At the scalar-relativistic LDA level, an isolated pair of neutral Ru and Cs atoms (lowest electronic state found, relative to the separate atoms) (remark: not checked against measurements) shows an energy relative to the separated atoms at R = 1.4 Å of 43.21 eV, an energy relative to the separated atoms at R = 1.5 Å of 26.77 eV, an energy relative to the separated atoms at R = 1.6 Å of 15.78 eV, an energy relative to the separated atoms at R = 1.8 Å of 3.999 eV, an energy relative to the separated atoms at R = 2 Å of -0.605 eV and an energy relative to the separated atoms at R = 2.2 Å of -1.999 eV.
According to r²SCAN + transition-state theory, H_i in low-density a-InGaZnO4 (ρ = 5.53 g/cm³) (168-atom cell, configuration 7) (remark: a learned potential made the glass; not checked against measurements) has a H/D isotope effect on diffusivity (DH/DD) at 100 °C of 2.7, a H/D isotope effect on diffusivity (DH/DD) at 200 °C of 2.2, a H/D isotope effect on diffusivity (DH/DD) at 300 °C of 1.9 and a H/D isotope effect on diffusivity (DH/DD) at 400 °C of 1.7.
According to ωB97X-D3(BJ), gaseous SnH2(py)⁻ (doublet, anion of: dihydrido(pyridine)tin) has a zero-point energy of 2.691 eV.
At the r²SCAN+rVV10//rev-vdW-DF2 level, Mo(111) slab with a SiF adsorbate layer (slab cell with a surface area of 1.2 nm²) (remark: lies above a mixture of thinner and denser layers in rev-vdW-DF2) shows an average formation energy ΔE_form per adsorbed species at 6.7 adsorbates/nm², with gaseous HF, SiH4 and H2 as references of -3.00 eV.